Computed values

InGaZnO4 with an amorphous structure, Ga atom (bonded to 4 O; 3.47 Å from the defect) at an O vacancy holding two H (charge 0; as two H on metals; the missing O was bonded to 3 In and 1 Ga; nearest metals Ga at 1.7 Å, In at 2.1 Å, In at 2.3 Å, In at 2.6 Å and Zn at 3.4 Å) by LAK on r2SCAN geometries (remark: such values missed their lab check; a learned potential made the glass) → C_Q(⁷¹Ga) 25.8 MHz
Ga2O3 with an amorphous structure, Ga atom (neighbours O at 1.85, 1.86 and 1.88 Å; H at 1.59 Å; nearest metal Ga at 3.03 Å; 1.59 Å from the defect) at an O vacancy holding one H (charge -1; as H on metal; the missing O was bonded to 3 Ga; nearest metals Ga at 1.3 Å, Ga at 1.8 Å, Ga at 2.5 Å, Ga at 3.0 Å and Ga at 3.1 Å) by r²SCAN (remark: such values missed their lab check; a learned potential made the glass; metals trap two of the electrons, and in HSE06 such forms are almost never as stable as charge +1) → C_Q(⁷¹Ga) 21.9 MHz, η (EFG) 0.36